Q: What does r2SCAN+rVV10 with HSE06 band edges give for P-4m2 Si3Ge(112) [diamond structure (110)] on F-43m TmNiSb(110) (remark: 4f levels left out)?
A: The valence offset (film less substrate) is -0.0499 eV and the conduction offset (film less substrate) is 0.392 eV.